{"compound": "LiAgCuPS4", "space_group": "Aem2", "method": "PBEsol", "E_form [eV atom⁻¹]": -0.49}
{"compound": "Mg3S5SeZn3", "space_group": "#8", "method": "PET-OMat-S (machine-learned potential)", "E_form [eV atom⁻¹]": -1.09}
{"compound": "AgCu2PS4", "space_group": "#31", "system": "Pb_Cu, 1 in 8", "method": "PBEsol", "calculated largest E_g near the Fermi energy [eV]": 0.623, "calculated electronic gap between occupied and empty levels [eV]": 0.000}
{"compound": "In3GaPSb3", "space_group": "P1", "system": "neutral In interstitial, 32-atom cell, from the pure elements", "method": "PBEsol", "remark": "doubtful", "E_f [eV]": 1.56}
{"compound": "Mg2C3 (magnesium sesquicarbide)", "space_group": "#58", "system": "Re_Mg, 12.5% Re", "method": "r²SCAN+SOC", "remark": "doubtful: the moment doesn't fit the electron count, so bands are partly filled on this k-mesh", "net spin magnetization integrated over the cell [Bohr magnetons]": 0.772, "largest atomic spin magnetic moment [Bohr magnetons]": 0.426, "highest atom-resolved orbital moment m_L in absolute value [Bohr magnetons]": 0.005}
{"compound": "magnesium lead iodide (MgPb2I6)", "space_group": "#12", "system": "sheet, 1 layer", "method": "HSE06+D3", "ionization energy [eV]": 6.68}
{"compound": "chromium titanium hafnium nitride (CrTiHfN3)", "space_group": "#156", "system": "V_Cr^×, 24-atom cell", "method": "r2SCAN", "remark": "not the ground state", "average outward displacement of the defect's nearest neighbors [Å]": 0.109, "largest displacement magnitude among host-lattice atoms [Å]": 0.139}
{"compound": "GeKTe3", "space_group": "#2", "method": "PBEsol", "average electron effective mass [mₑ]": 0.47}